Calculated properties

| formula | symmetry | case | method | result |
|---|---|---|---|---|
| trigonal NaSrPuCl6 | P-31c, #163 | - | r2SCAN+rVV10 | magnetic moment 0.56 μB per atom |
| tetragonal Ba2AgZn | P4/mmm, #123 | - | r²SCAN | bare Drude plasma energy 4.71 eV; unscreened plasma energy (minimum over polarisation directions) 4.65 eV; position of the lowest plasmon resonance 8.57 eV; plasmonic figure of merit −ε′/ε″ at 633 nm 0.23; solar absorptance of an opaque sample 43 %; T_lum (film thickness 10 nm) 46 % |
| orthorhombic Au2InBi | Pmmn, #59 | - | r²SCAN | Bader partial charge averaged over Au sites -0.62 e; Bader partial charge averaged over In sites 0.78 e; Bader partial charge averaged over Bi sites 0.46 e |
| orthorhombic TiPt | Cmcm, #63 | - | r²SCAN | average Bader volume of Ti 9.6 Å³; average Bader volume of Pt 22.6 Å³ |
| BaCa2PuCl8 | P2/m | - | r2SCAN+rVV10 | volume per atom 30.2 Å³/atom |
| orthorhombic Al2O3 | Pbca, #61 | - | r2SCAN + SOC | spin splitting ΔEVB 0.00 meV; spin-splitting parameter α of the valence band 0.00 eV Å; spin splitting ΔCB 0.00 meV; spin-splitting coefficient αCB 0.00 eV Å |
| triclinic KAlH4P4O14 | P-1, #2 | - | r2SCAN + SOC | r²SCAN energy gap with spin-orbit interaction 6.64 eV |
| cubic Ba2LaSbO6 | Fm-3m, #225 | - | r²SCAN | volume per atom 16.3 Å³/atom |
| rhombohedral LaRu3Si7 | R-3c, #167 | Ru-99 Mossbauer data | r²SCAN | Ru isomer shift δ (vs. Ru metal) -0.21 mm/s; nuclear quadrupole coupling constant of ruthenium 0.23 mm/s; EFG Vzz (Ru) 2.93 ×10²¹ V/m²; EFG asymmetry parameter η at the Ru site 0.99 |
| tetragonal ScHf2Co2 | P4/mbm, #127 | - | r²SCAN | G 25.4 GPa; Young's modulus 71.2 GPa; negative ratio of transverse to axial strain 0.40; mass density 10 g/cm^3; inverse volume compressibility 119 GPa; AU 3.7 |
| hexagonal Pd6Sn2Se | P-62m, #189 | - | r²SCAN | computed band gap with SOC 0.00 eV |
| trigonal Tb2CBrCl | P3m1, #156 | - | r2SCAN+rVV10 | splitting of the top two valence bands 0.00 eV |